Computed values

| crystal | symmetry | case | functional | remark | result |
|---|---|---|---|---|---|
| Na2FrF3 | I4/mmm | - | HSE | - | calculated minimum direct band gap 7.51 eV; bandgap calculated with spin–orbit coupling (SOC) 6.97 eV; calculated direct band gap with SOC 7.19 eV |
| PaGdBa2O6 | C2/m | - | r²SCAN | - | saturation magnetization 0.48 T |
| MnIrPdAl | I-4m2 | - | r²SCAN | - | real part of the relative permittivity at 633 nm -0.87; imaginary part of the relative permittivity at 633 nm 30 |
| YCuOSe | P4/nmm | - | r²SCAN | - | conduction-band effective mass 0.30 m_e |
| In2Au6Si | R-3m | - | r²SCAN | - | density of electronic states at εF 0.31 per eV per atom |
| Cu2ScCaSi2 | P-3m1 | - | r²SCAN | metallic, and in good metals electrons carry most of the heat | Pugh's ratio B/G 1.55; longitudinal sound velocity 6.07 km/s; vt 3.58 km/s; mean sound speed 3.97 km/s; Debye temperature 454 K; minimal lattice thermal conductivity (k_min) 1.1 W/m·K |
| AuAgSe | P2_1 | - | r²SCAN+rVV10 | - | atomic volume 22.6 Å³/atom |
| Hg4Pt | Im-3m | - | r²SCAN | metallic, and in good metals electrons carry most of the heat | electronic thermal conductivity LσT at 300 K (Wiedemann–Franz) 35 W/m·K; Pugh's ratio B/G 2.16; longitudinal sound velocity 3.04 km/s; vt 1.63 km/s; mean sound speed 1.82 km/s; Debye temperature 185 K; minimal lattice thermal conductivity (k_min) 0.41 W/m·K |
| ZrTiSb2 | P21 | - | r²SCAN | - | ratio of absorption cross-section to particle volume for a small sphere suspended in water at wavelengths of 400 to 700 nm 12 μm²/μm³; ratio of absorption cross-section to particle volume for a small sphere suspended in water at wavelengths of 700 to 1350 nm 5.0 μm²/μm³ |
| TiSc2Rb3Te6 | C2/m | - | r²SCAN+rVV10 | - | net spin moment 0.00 μB per atom |
| VPbRbCl6 | P312 | - | r²SCAN+U+rVV10 | - | electron DOS mass mde 7.0 m_e; effective density of states in the conduction band at 300 K 4.6e+20 cm⁻³; CB1–CB2 separation within the CBM spin channel 1.38 eV; ΔE from CBM to opposite-spin CBM 1.27 eV; mh* 3.1 m_e; hole DOS mass mdh 3.2 m_e |
| C16H12N2O | P2_1 | - | r²SCAN+rVV10 | - | energy above the hull (EAH) 203 meV/atom; cohesive energy 5.32 eV atom⁻¹; volumetric mass density 1.51 g/cm^3 |
| GaAuSr2N | P2_1/m | - | r²SCAN | - | real part of the relative permittivity at 633 nm 1.6; imaginary part of the relative permittivity at 633 nm 4.6 |
| Ni15Mg2Y2 | R-3m | - | r²SCAN | - | saturation magnetization 0.27 T; spin polarization at EF -57 % |
| TiAlCa2Si2O9F | P1 | - | r²SCAN | - | single-crystal elastic constant C11 261 GPa; single-crystal elastic constant C12 94.7 GPa; single-crystal elastic constant C13 86.6 GPa; single-crystal elastic constant C22 264 GPa; single-crystal elastic constant C23 73.1 GPa; single-crystal elastic constant C33 218 GPa |
| NaTlCaCl6 | P-31c | - | r²SCAN with spin–orbit coupling | - | hole-band spin splitting 0.00 meV; coefficient α of the SOC-induced valence-band spin splitting 0.00 eV Å; spin splitting of the conduction band 0.00 meV; conduction-band spin-splitting constant α 0.00 eV Å |
| Ba3GeP4 | Pnma | - | HSE | - | calculated band-gap energy 1.15 eV |
| MnIr2 | Cm | - | r²SCAN | - | dNN(Mn–Ir) 2.64 angstrom; shortest Ir–Ir distance 2.66 angstrom |
| NbLiTeO6 | R3 | - | r²SCAN | - | magnitude of the Nb quadrupole coupling constant 3.38 MHz; highest pure quadrupole resonance frequency of niobium 0.564 MHz; zz component of the Te electric-field-gradient tensor in its principal axis system -1.12 ×10²¹ V/m²; asymmetry parameter of the electric field gradient at Te 0.00 |
| Ba2CaOsO6 | Fm-3m | 189Os Mössbauer spectrum | r²SCAN | - | Os isomer shift relative to a ¹⁸⁹Ir source -1.09 mm/s; quadrupole coupling eQV_zz at the Os site 0.00 mm/s |
| ZnAuCaGe2 | I-4m2 | - | r²SCAN | - | number of 4p electrons per germanium atom in filled states 3.6; Ge 4p-band center vs. EF (occupied states) -3.53 eV |
| MoAmO5 | P2_1/c | - | r²SCAN | - | average Bader volume of Am 15.5 Å3; average Bader volume of Mo 10.0 Å3; average Bader volume of O 14.7 Å3 |
| Pr4NS3Cl3 | P6_3mc | - | r²SCAN | - | number of 5d electrons per praseodymium atom in filled states 1.6; centre of gravity of the occupied Pr 5d states with respect to the top of the valence band -2.59 eV; number of 2p electrons per nitrogen atom in filled states 4.0; centre of gravity of the occupied N 2p states with respect to the top of the valence band -0.94 eV; number of 3p electrons per sulfur atom in filled states 4.8; centre of gravity of the occupied S 3p states with respect to the top of the valence band -1.36 eV |
| Ag5Cl5F2 | C2/m | - | r²SCAN | - | d(log moment)/d(log volume) 0.73; bulk modulus 24.3 GPa |